According to DFT-r2SCAN, CaSb₂Te₄ (No. 160) has a ΔE_f of -0.5 eV per atom.
According to DFT-r2SCAN, PdAl₆ (No. 63) has a ΔE_f of -0.2 eV per atom.